DFT results

HSE06 ΔSCF on r2SCAN+rVV10 geometries run on amorphous SiO2 with 4.1 OH groups/nm², O atom (in CO2; bonded to C, and to Si of the surface; accepting an H bond from O) of reacted CO2 (inserted into a surface Si-O bond), 0.69 nm⁻² coverage (remark: its lab check passed, but had no case like this; one small patch, and a learned potential made the glass; the surface is metastable, as it has a lower form; other products may be lower) finished: core-level O 1s binding energy (from the vacuum level of the adsorbate-free surface, calibrated to one measured line) = 539.55 eV, core-level O 1s binding-energy shift (relative to the substrate's own line) = 1.38 eV